## CuAgIn2Sb2S8 (Imm2)
PET-OMat-S (machine-learned potential) results
shear modulus (Hill average): 20.11 GPa
Young's modulus (Hill average): 54.48 GPa
highest zone-centre vibration of the computed cell: 323.3 cm⁻¹
energy of mixing from AgInSbS4 and CuInSbS4 in the Imma structure: 4.250 meV/atom
Poisson's ratio (Hill average): 0.354
longitudinal speed of sound in a polycrystal: 4.358 km/s

## Ca<sub>2</sub>LaTaO<sub>6</sub> (C2/m, no. 12)
SevenNet-0 (machine-learned potential) results
shear modulus (Hill average): 48.13 GPa
Young's modulus (Hill average): 127.8 GPa
Poisson's ratio (Hill average): 0.328
longitudinal speed of sound in a polycrystal: 5.763 km/s
transverse speed of sound in a polycrystal: 2.918 km/s
elastic Debye temperature: 398.7 K

## Ta<sub>2</sub>RuCo<sub>5</sub> (Cmmm, no. 65)
SevenNet-l3i5 (machine-learned potential) results
shear modulus (Hill average): 61.85 GPa
Young's modulus (Hill average): 170.5 GPa
Poisson's ratio (Hill average): 0.379
longitudinal speed of sound in a polycrystal: 5.036 km/s
transverse speed of sound in a polycrystal: 2.227 km/s
elastic Debye temperature: 321.5 K

## Sc<sub>5</sub>PS<sub>4</sub> (Immm, no. 71)
MACE-MPA-0 (machine-learned potential) results
shear modulus (Hill average): 66.10 GPa
Young's modulus (Hill average): 162.4 GPa
Poisson's ratio (Hill average): 0.229
longitudinal speed of sound in a polycrystal: 7.248 km/s
transverse speed of sound in a polycrystal: 4.300 km/s
elastic Debye temperature: 542.6 K

## NaLiMnI<sub>4</sub> (I-4, no. 82)
PET-OMat-S (machine-learned potential) results
shear modulus (Hill average): 1.97 GPa
Young's modulus (Hill average): 5.32 GPa
elastic constant C11: 7.76 GPa
elastic constant C12: 4.07 GPa
elastic constant C13: 5.44 GPa
elastic constant C33: 7.67 GPa

## MgZn3In4As4Se4 (R3m)
PET-OMat-S (machine-learned potential) results
shear modulus (Hill average): 23.22 GPa
Young's modulus (Hill average): 60.08 GPa
elastic constant C11: 85.63 GPa
elastic constant C12: 33.98 GPa
elastic constant C13: 27.31 GPa
elastic constant C33: 88.32 GPa

## Y<sub>4</sub>ScSe<sub>4</sub> (I4/m, no. 87)
SevenNet-l3i5 (machine-learned potential) results
shear modulus (Hill average): 31.71 GPa
Young's modulus (Hill average): 82.81 GPa
elastic constant C11: 134.5 GPa
elastic constant C12: 46.32 GPa
elastic constant C13: 26.42 GPa
elastic constant C33: 173.9 GPa

## Zn<sub>5</sub>Cd<sub>3</sub>Te<sub>8</sub> (P1, no. 1)
bond-order (force field) results
shear modulus (Hill average): 7.23 GPa
Young's modulus (Hill average): 20.16 GPa
highest zone-centre vibration of the computed cell: 257.4 cm⁻¹
energy of mixing from ZnTe and CdTe in the I4/m structure: 23.34 meV/atom
Poisson's ratio (Hill average): 0.393
longitudinal speed of sound in a polycrystal: 2.952 km/s

## TiIrGe (P-6m2)
PET-MAD-S 1.6 (machine-learned potential) results
shear modulus (Hill average): 53.45 GPa
Young's modulus (Hill average): 144.2 GPa
elastic constant C11: 296.5 GPa
elastic constant C12: 216.3 GPa
elastic constant C13: 50.95 GPa
elastic constant C33: 255.8 GPa

## Sr<sub>2</sub>ZnPBi (P2<sub>1</sub>/m, no. 11)
SevenNet-0+D3(BJ) (machine-learned potential) results
shear modulus (Hill average): 13.41 GPa
Young's modulus (Hill average): 35.25 GPa
Poisson's ratio (Hill average): 0.314
longitudinal speed of sound in a polycrystal: 3.063 km/s
transverse speed of sound in a polycrystal: 1.595 km/s
elastic Debye temperature: 170.5 K

## CaZrAsPO<sub>8</sub> (Cm, no. 8)
DFT (PBEsol) results
shear modulus (Hill average): 36.33 GPa
Young's modulus (Hill average): 90.77 GPa
highest zone-centre vibration of the computed cell: 1136 cm⁻¹
energy of mixing from CaZrP2O8 and CaZrAs2O8 in the C2/m structure: 4.633 meV/atom
Poisson's ratio (Hill average): 0.249
longitudinal speed of sound in a polycrystal: 5.426 km/s

## Co3Pt4Ni2 (C2/m)
EAM (force field) results
shear modulus (Hill average): 58.07 GPa
Young's modulus (Hill average): 159.9 GPa
Poisson's ratio (Hill average): 0.377
longitudinal speed of sound in a polycrystal: 4.314 km/s
transverse speed of sound in a polycrystal: 1.916 km/s
elastic Debye temperature: 277.1 K

## ZnTeO<sub>3</sub> (Pnma, no. 62)
MACE-MPA-0 (machine-learned potential) results
shear modulus (Hill average): 33.55 GPa
Young's modulus (Hill average): 90.35 GPa
Poisson's ratio (Hill average): 0.346
longitudinal speed of sound in a polycrystal: 4.746 km/s
transverse speed of sound in a polycrystal: 2.300 km/s
elastic Debye temperature: 330.5 K

## CaCu3Si2Ge2O12 (C2/m)
B3LYP results
shear modulus (Hill average): 152.2 GPa
Young's modulus (Hill average): 376.2 GPa
largest spin moment on one atom: 0.726 μB
energy of mixing from CaCu3Ge4O12 and CaCu3Si4O12 in the Im-3 structure: 8.281 meV/atom
Poisson's ratio (Hill average): 0.236
longitudinal speed of sound in a polycrystal: 8.786 km/s

## Hf6VAs2 (P-62m)
PET-MAD-S 1.6 (machine-learned potential) results
shear modulus (Hill average): 61.88 GPa
Young's modulus (Hill average): 159.7 GPa
elastic constant C11: 205.2 GPa
elastic constant C12: 103.3 GPa
elastic constant C13: 92.28 GPa
elastic constant C33: 164.7 GPa

## FrAt (Pm-3m, no. 221)
PET-MAD-S 1.6 (machine-learned potential) results
shear modulus (Hill average): 4.81 GPa
Young's modulus (Hill average): 11.24 GPa
elastic constant C11: 13.20 GPa
elastic constant C12: 1.84 GPa
elastic constant C44: 4.31 GPa
Poisson's ratio (Hill average): 0.167